Computed values

amorphous Hf<sub>0.68</sub>Al<sub>0.19</sub>Si<sub>0.13</sub>O<sub>x</sub> by r2SCAN+rVV10 (remark: a learned potential made the glass) => ρ 7.514 g cm⁻³, Young's modulus 134.906 GPa, mean cationic coordination number ⟨CN⟩ 5.662, average distance between bonded atoms 2.011 Å, energy of formation ΔE<sub>f</sub> -3.517 eV/atom
amorphous Si<sub>0.54</sub>K<sub>0.3</sub>B<sub>0.16</sub>O<sub>x</sub> by r2SCAN+rVV10 (remark: a learned potential made the glass) => optical relative permittivity ε<sub>opt</sub> 2.17, static relative permittivity 5.61